Calculated properties

## Be at an Ta site in a-Ta40W35Si25, site average
r²SCAN results
remark: a learned potential made the glass
on-site magnetic moment of Be: 0 μ_B
nearest-neighbor distance of Be: 2.34 Å

## Be at an Mo site in a-MoN, site average
r²SCAN results
remark: a learned potential made the glass
on-site magnetic moment of Be: 0 μ_B
nearest-neighbor distance of Be: 1.67 Å

## HfB2 (P6/mmm), added Be atom, having taken the site of one B, which it pushed off
r²SCAN results
atomic magnetic moment of beryllium: 0 μ_B
relaxation volume ΔV_rel: 16.3 Å^3
shortest Be-B interatomic distance: 1.92 Å